Formula, Space group, Case, Method, Remark, Maximum change in position of a host atom [Å]
triclinic Sr3Zn3Al, "P-1, #2", "neutral point defect V_Zn (next to 1 Al and 1 Zn), 28-atom cell", r²SCAN, -, 0.268
trigonal Al5BN3As3, "P3m1, #156", "neutral point defect B_Al (site 1 of 5), 48-atom cell", r²SCAN, -, 0.424
hexagonal YScCSe, "P63mc, #186", "neutral point defect Y_i, 32-atom cell", r²SCAN, -, 0.307
Fe3Pt4PdNi4, Pm, "neutral C interstitial, 24-atom cell", r²SCAN, -, 0.144
tetragonal TaPt12Al3, "P4/mmm, #123", "neutral point defect B_i, 32-atom cell", r²SCAN, -, 0.408
monoclinic ScInCrF6, "C2, #5", "neutral point defect F_i, 27-atom cell", HSE, -, 2.194
rhombohedral Hf2GeSb, "R3m, #160", "neutral point defect N_i, 28-atom cell", r²SCAN, -, 0.218
orthorhombic Zr5Si2As, "Fmmm, #69", "neutral point defect Si_i, 32-atom cell", r²SCAN, -, 0.906
Sr2Au3Ga6, P31m, "neutral Ga interstitial, 33-atom cell", r²SCAN, -, 0.795
orthorhombic CuHgSI, "Pna21, #33", "neutral point defect S_i, 32-atom cell", r²SCAN, -, 1.210
monoclinic Hf2Sn2S5Te3, "Cm, #8", "neutral point defect Sn_i, 36-atom cell", r²SCAN, -, 0.356
tetragonal YPdAl5, "P4/mmm, #123", "neutral point defect H_i, 28-atom cell", r²SCAN, -, 0.191
triclinic PbSnSTe, "P-1, #2", "neutral point defect H_i, 32-atom cell", r²SCAN, -, 0.448
tetragonal BaZnGa2Al, "I-4m2, #119", "neutral point defect O_i, 25-atom cell", r²SCAN, -, 0.356
orthorhombic MgCdS2, "Pmc21, #26", "neutral point defect Cd_i, 32-atom cell", HSE, -, 1.091
orthorhombic Ta13W3, "Amm2, #38", "neutral point defect H_i, 32-atom cell", r²SCAN, -, 0.060
monoclinic CsCu2Cl2I, "P21/m, #11", "neutral point defect I_i, 24-atom cell", r²SCAN, -, 1.162
tetragonal Rb2CaCl2I2, "I4/mmm, #139", "neutral point defect Rb_i, 35-atom cell", r²SCAN, -, 0.916
cubic LiInRh4O8, "F-43m, #216", "neutral point defect H_i, 28-atom cell", r²SCAN, -, 0.845
SrMg3Ag2, P6/mmm, "neutral Ag interstitial, 36-atom cell", r²SCAN, -, 0.486
trigonal zinc oxide (ZnO), "P3m1, #156", "neutral point defect O_i, 30-atom cell", r²SCAN, -, 0.675
monoclinic Zr8N7, "C2/m, #12", "neutral point defect N_i, 30-atom cell", r²SCAN, -, 0.043
orthorhombic W2TiVO8, "Pmm2, #25", "neutral vanadium interstitial, 24-atom cell", r²SCAN, -, 0.462
tetragonal Ta4AlS8, "I-4m2, #119", "neutral point defect N_i, 26-atom cell", r²SCAN, -, 0.748
tetragonal MnHfAs2O8, "I-4m2, #119", "neutral point defect V_O (2-fold site), 36-atom cell", r²SCAN, not the ground state, 0.285
tetragonal Hf2ZrInC, "P4/mmm, #123", "neutral point defect H_i, 30-atom cell", r²SCAN, -, 0.331
Sc3Ir2Ga3, P31m, "neutral Ir interstitial, 24-atom cell", r²SCAN, -, 0.310
tetragonal CaY3Ag4, "P4/mmm, #123", "neutral point defect C_i, 32-atom cell", r²SCAN, -, 0.361
Cs2LiCrI6, P-3m1, "neutral O interstitial, 30-atom cell", r²SCAN, -, 0.074
monoclinic Sc5Cu2, "C2/c, #15", "neutral point defect He_i, 28-atom cell", r²SCAN, -, 0.126
trigonal CdHgSeTe, "P3m1, #156", "neutral point defect Cu_i, 48-atom cell", r²SCAN, "doubtful: the cell, or its vacuum, may be too small for this result", 1.227
monoclinic Hf3Rh2NiGa2Al, "Cm, #8", "neutral point defect N_i, 27-atom cell", r²SCAN, -, 0.297